Simulation summary

Compound & Space group & Case & Functional & Remark & Result & lab value \\
\hline
ferroelectric LiTaO3 & R3c & - & PBE & doubtful & directional harmonic mean hole mass ⟨1/m_h*⟩⁻¹ 1.926 m₀ & - \\
InTe & - & 2D sheet & PBE+D4 & doubtful & directional harmonic mean hole mass ⟨1/m_h*⟩⁻¹ 2.494 m₀ & - \\
Cd2PbSSe2 & I-4m2 & - & PBEsol & doubtful & directional harmonic mean hole mass ⟨1/m_h*⟩⁻¹ 1.063 m₀ & - \\
GeSi2 & P-3m1 & +2.4% uniaxial strain along [1-100], other dimensions held & PBE & - & directional harmonic mean hole mass ⟨1/m_h*⟩⁻¹ 0.162 m₀ & - \\
Zn5SSe4 & R3m & +1% biaxial strain in the (0001) plane, other dimensions held & WC & - & directional harmonic mean hole mass ⟨1/m_h*⟩⁻¹ 0.262 m₀; strain energy per atom 2.344 meV per atom; mean in-plane stress σ_∥ (positive = tensile) 1.671 GPa & - \\
AlNO4 & P3221 & - & PBE+D3(BJ) & doubtful & directional harmonic mean hole mass ⟨1/m_h*⟩⁻¹ 6.589 m₀ & - \\
SrPbTi2O6 & Imm2 & - & PBEsol & doubtful & directional harmonic mean hole mass ⟨1/m_h*⟩⁻¹ 1.006 m₀ & - \\
AuBiCl4 & C2/m & - & PBE+D3(BJ) & doubtful & directional harmonic mean hole mass ⟨1/m_h*⟩⁻¹ 1.785 m₀ & - \\
O6Sr2TiZr & Pmm2 & - & r2SCAN & doubtful & directional harmonic mean hole mass ⟨1/m_h*⟩⁻¹ 1.374 m₀ & - \\
gamma-Si3N4 & Fd-3m & - & PBE & doubtful & directional harmonic mean hole mass ⟨1/m_h*⟩⁻¹ 0.762 m₀ & - \\
BiLiO6Ti2 & R3 & (0001) biaxial strain, ε = -2% & r²SCAN+SOC & doubtful & directional harmonic mean hole mass ⟨1/m_h*⟩⁻¹ 2.048 m₀ & - \\
TiSi2O6 & C2 & - & PBEsol & - & directional harmonic mean hole mass ⟨1/m_h*⟩⁻¹ 2.696 m₀ & - \\
α-B & - & applied [1-100]–[0001] shear of +3.6% & WC & - & directional harmonic mean hole mass ⟨1/m_h*⟩⁻¹ 0.280 m₀ & unstrained B (β-rhombohedral, R-3m): hole mass 1.8 m_e \\
6H-CSi & - & uniaxial strain ε = +3% along [0001] & r²SCAN+D3(BJ) & - & directional harmonic mean hole mass ⟨1/m_h*⟩⁻¹ 0.656 m₀ & unstrained CSi (6H, P63mc): hole mass 1 m_e \\
CsLiH4SO5 & Cm & -3% biaxial strain in the (001) plane & r²SCAN+rVV10 & - & directional harmonic mean hole mass ⟨1/m_h*⟩⁻¹ 3.192 m₀ & - \\
ordered MoS0.5Se1.5 & P-3m1 & biaxially strained by +1.5% in the (0001) plane, cell otherwise fixed & GFN1-xTB (tight binding) & doubtful: it relaxed to a cell whose proportions differ from the given one's by over 8% & directional harmonic mean hole mass ⟨1/m_h*⟩⁻¹ 1.130 m₀; strain energy per atom 4.441 meV per atom; mean in-plane stress σ_∥ (positive = tensile) 2.342 GPa & - \\
BaF6Sn & P2/m & - & PBE & doubtful & directional harmonic mean hole mass ⟨1/m_h*⟩⁻¹ 0.874 m₀ & - \\
HfTi3O8 & C2/m & - & GFN1-xTB (tight binding) & - & directional harmonic mean hole mass ⟨1/m_h*⟩⁻¹ 0.845 m₀ & - \\
Pb3SSeTe & Cm & - & RPBE & - & directional harmonic mean hole mass ⟨1/m_h*⟩⁻¹ 0.228 m₀ & - \\
InGa3O6 & Cm & -1% biaxial strain in the (010) plane & r2SCAN & doubtful & directional harmonic mean hole mass ⟨1/m_h*⟩⁻¹ 3.497 m₀ & - \\
ScGe2TaO6 & Fm-3m & at 1.5 GPa & PBE & doubtful & directional harmonic mean hole mass ⟨1/m_h*⟩⁻¹ 1.624 m₀ & - \\
YNbO4 & Cmmm & at 5 GPa & PBE & - & directional harmonic mean hole mass ⟨1/m_h*⟩⁻¹ 2.274 m₀ & - \\
cubic O3PbTi & Pm-3m & - & optB88-vdW & - & directional harmonic mean hole mass ⟨1/m_h*⟩⁻¹ 0.454 m₀ & - \\
GeSi2O6 & C2 & +0.8% uniaxial strain along [100] & PBEsol & doubtful & directional harmonic mean hole mass ⟨1/m_h*⟩⁻¹ 3.364 m₀ & - \\